crystal, space group, functional, field gradient Vzz (Sc) [×10²¹ V/m²], field gradient's asymmetry (Sc), quadrupole coupling size (Sc) [MHz], highest NQR line (Sc) [MHz], field gradient Vzz (Ag) [×10²¹ V/m²], field gradient's asymmetry (Ag)
Sc2AgIn5, Pbam, DFT-r2SCAN, 0.09, 0.81, 0.482, 0.096, 3.05, 0.33